First-principles data

At the BEEF-vdW level, SrIr (space group Pnma) shows a mean atomic volume of 28.7 Å3/atom. According to HSE06, CsRb$_{3}$Pd$_{2}$H$_{8}$ (cesium rubidium palladium hydride) (space group #81) has a m$_{e}$* of 0.97 m₀. At the HSE06 level, the (001) surface plane of KNaZnO$_{2}$ (potassium sodium zinc oxide) (space group #15) (8.9 Å thick layer) shows an electron affinity χ of 1.50 eV. At the PBEsol level, Sr substituting for Rb in vacancy-ordered double perovskite Rb2PtCl6 (space group Fm-3m) (1 in 8) (remark: doubtful) shows a substitutional energy of -1.71 eV.